Calculated properties

Ta2Se5 (space group Pmmn, orthorhombic), under biaxial strain of -3% in the (001) plane; rVV10; harmonic mean of the directional hole effective masses 0.502 m_e; strain-induced change in total energy 10.31 meV per atom; avg. in-plane stress (+ = tension) -1.722 GPa
Sc4CoPt3 (space group Pmm2, orthorhombic); r2SCAN (remark: doubtful: it includes the strain energy of another functional's geometry); E_f -0.99 eV atom⁻¹
Sc2CdGa2 (space group P4/mbm); PBEsol; calculated band gap 0.00 eV
Zr6O3N (space group R32), R32 order with 50% unlike pairs; SevenNet-l3i5 (machine-learned potential); volume per atom 14.5 Å³/atom
ordered W0.5Mo0.5CrC (space group Pm, monoclinic); SevenNet-l3i5 (machine-learned potential) (remark: without LO-TO splitting); highest-frequency Γ mode without LO–TO splitting 653 1/cm
InGaSSe, sheet; WC; IP 5.39 eV
VTiPtSe6 (space group P3m1, trigonal); rev-vdW-DF2; average DOS within approximately ±0.2 eV of the Fermi level 0.415 states/eV per atom; spin polarization near the Fermi level 46.77 %; largest single-site spin moment (m_max) 1.260 Bohr magnetons
ordered Hf0.25Zr0.25Ti0.5O2 (space group Cm, monoclinic), under biaxial strain of -2.4% in the (001) plane, other dimensions fixed; SevenNet-l3i5 (machine-learned potential); strain-induced change in total energy 16.17 meV per atom; avg. in-plane stress (+ = tension) -8.608 GPa